Computed values

r2SCAN shifted to the HSE06 gap run on PdTiBaAs2 [I-4m2, #119] finished: calculated onset above band gap = 0.12 eV, onset of direct absorption at 10 per μm = 0.92 eV, direct absorption at 589 nm = 36 per μm, efficiency of an ideal solar cell 0.5 μm thick by direct absorption = 8.5 %
r²SCAN run on LaOHSe [P2_1/m, #11] finished: electron mass (along b) = 1.1 m_e, electron mass (at 8° from a) = 1.4 m_e, electron mass (at 8° from the normal to the ab plane) = 2.2 m_e